TS2 (Ga(OH)$_{2}$(H$_{2}$O)-AsH$_{2}$ + H$_{3}$PO$_{4}$, Ga–As cleavage, GaAs cluster model, aq.), 4 further explicit waters, etchant at 1 mol/L, a path on which the metal first binds the new group; at this point: 2 H transfers
functional: B3LYP-D4/C-PCM
Ga-As distance (bond to the leaving group): 2.421 Å
magnitude of the imaginary frequency: 994 cm-1

the third intermediate in the aqueous oxidation of the Ga-As bond of GaCl2(H2O)-AsH2 (a cluster model of GaAs) by Br2, 3 further explicit waters, etchant at 1 mol/L, multistep oxidation; at this point: with the bond whole and no new group other than water on the metal after the oxidant has split
functional: B3LYP-D4/C-PCM
Ga-As distance (bond to the leaving group): 2.494 Å

second intermediate in Ga–As bond cleavage of Ga(OH)$_{2}$(H$_{2}$O)-AsH$_{2}$ (GaAs cluster model) by H$_{2}$SO$_{4}$ in water, 3 further explicit waters, etchant at 1 mol/L, its parts already together, a path on which the metal first binds the new group; at this point: with the bond whole and a new group other than water on the metal
functional: B3LYP-D4/C-PCM
Ga-As distance (bond to the leaving group): 2.591 Å

intermediate that forms as the OH⁻ ion splits the Ga–As bond of an aqueous Ga(OH)$_{2}$(H$_{2}$O)-AsH$_{2}$ cluster used to model GaAs, no further explicit waters, etchant at 1 mol/L, hydrolysis; at this point: with the bond broken and no new group other than water on the metal
functional: B3LYP-D4/C-PCM
Ga-As distance (bond to the leaving group): 4.000 Å

the second transition state in the aqueous oxidation of the Ga-As bond of Ga(OH)2(H2O)-AsH2 (a cluster model of GaAs) by H2O2, no further explicit waters, etchant at 1 mol/L, multistep oxidation; at this point: Ga-O forms, As-O forms, Ga-As breaks, O-O breaks and 2 H transfers
functional: B3LYP-D4/C-PCM
Ga-As distance (bond to the leaving group): 2.477 Å
magnitude of the imaginary frequency: 495 cm-1
Ga-O distance (forming bond): 3.130 Å
angle between the forming bond and the bond to the leaving group: 111 degrees

TS2 (Ga(OH)$_{2}$(H$_{2}$O)-AsH$_{2}$ + HF, Ga–As cleavage, GaAs cluster model, aq.), 3 further explicit waters, etchant at 1 mol/L, a path on which the metal first binds the new group; at this point: H transfer
functional: B3LYP-D4/C-PCM
Ga-As distance (bond to the leaving group): 2.435 Å
magnitude of the imaginary frequency: 999 cm-1

first activated complex formed when an aqueous OH⁻ ion breaks the gallium–arsenic bond of the GaAs model compound Ga(OH)$_{2}$(H$_{2}$O)-AsH$_{2}$, no further explicit waters, etchant at 1 mol/L, hydrolysis; at this point: Ga-O forms and Ga-As breaks
functional: B3LYP-D4/C-PCM
Ga-As distance (bond to the leaving group): 3.305 Å
magnitude of the imaginary frequency: 116 cm-1
Ga-O distance (forming bond): 2.045 Å
angle between the forming bond and the bond to the leaving group: 72 degrees

first transition state in the aqueous oxidation of the Ga-As bond of Ga(OH)2(H2O)-AsH2 (a cluster model of GaAs) by H2O2 with H3O⁺, 3 further explicit waters, etchant at 1 mol/L, its parts already together, multistep oxidation; at this point: As-O forms, O-O breaks and H transfer
functional: B3LYP-D4/C-PCM
Ga-As distance (bond to the leaving group): 2.415 Å
magnitude of the imaginary frequency: 550 cm-1

first activated complex formed when an aqueous HF$_{2}$⁻ ion breaks the gallium–arsenic bond of the GaAs model compound Ga(OH)$_{2}$(H$_{2}$O)-AsH$_{2}$, 3 further explicit waters, etchant at 1 mol/L, a path on which the metal first binds the new group; at this point: Ga-F forms
functional: B3LYP-D4/C-PCM
Ga-As distance (bond to the leaving group): 2.423 Å
magnitude of the imaginary frequency: 100 cm-1
Ga-F distance (forming bond): 2.667 Å
angle between the forming bond and the bond to the leaving group: 85 degrees

intermediate in the aqueous cleavage of the Ga-As bond of Ga(OH)2(H2O)-AsH2 (a cluster model of GaAs) by acid hydrolysis with H3O⁺, 1 further explicit water, etchant at 1 mol/L, hydrolysis; at this point: with the bond whole and no new group other than water on the metal
functional: B3LYP-D4/C-PCM
Ga-As distance (bond to the leaving group): 2.468 Å

intermediate in the aqueous cleavage of the Ga-As bond of Ga(OH)2(H2O)-AsH2 (a cluster model of GaAs) by water, 4 further explicit waters, in pure water, hydrolysis; at this point: with the bond whole and no new group other than water on the metal
functional: B3LYP-D4/C-PCM
Ga-As distance (bond to the leaving group): 2.490 Å

first TS of the aqueous Ga(OH)$_{2}$(H$_{2}$O)-AsH$_{2}$ + H$_{3}$PO$_{4}$ reaction (Ga-As bond breaking, cluster model of GaAs), no further explicit waters, etchant at 1 mol/L, a path on which the metal first binds the new group; at this point: Ga-O forms
functional: B3LYP-D4/C-PCM
Ga-As distance (bond to the leaving group): 2.408 Å
magnitude of the imaginary frequency: 69 cm-1
Ga-O distance (forming bond): 2.887 Å
angle between the forming bond and the bond to the leaving group: 82 degrees

first transition state in the aqueous oxidation of the Ga-As bond of Ga(OH)2(H2O)-AsH2 (a cluster model of GaAs) by H2O2, 2 further explicit waters, etchant at 1 mol/L, multistep oxidation; at this point: As-O forms, O-O breaks and 2 H transfers
functional: B3LYP-D4/C-PCM
Ga-As distance (bond to the leaving group): 2.422 Å
magnitude of the imaginary frequency: 556 cm-1

intermediate in the aqueous oxidation of the Ga-As bond of GaCl2(H2O)-AsH2 (a cluster model of GaAs) by H2O2, 3 further explicit waters, etchant at 1 mol/L, multistep oxidation; at this point: with the bond whole and no new group other than water on the metal after the oxidant has split
functional: B3LYP-D4/C-PCM
Ga-As distance (bond to the leaving group): 2.505 Å

second intermediate in Ga–As bond cleavage of GaCl$_{2}$(H$_{2}$O)-AsH$_{2}$ (GaAs cluster model) by HCl in water, 3 further explicit waters, etchant at 1 mol/L, its parts already together, a path on which the metal first binds the new group; at this point: with the bond whole and a new group other than water on the metal
functional: B3LYP-D4/C-PCM
Ga-As distance (bond to the leaving group): 2.466 Å

third saddle point along the reaction path for Ga–As bond rupture by HF in water-solvated GaCl$_{2}$(H$_{2}$O)-AsH$_{2}$ (cluster model for GaAs), 3 further explicit waters, etchant at 1 mol/L, a path on which the metal first binds the new group; at this point: Ga-As breaks
functional: B3LYP-D4/C-PCM
Ga-As distance (bond to the leaving group): 3.108 Å
magnitude of the imaginary frequency: 62 cm-1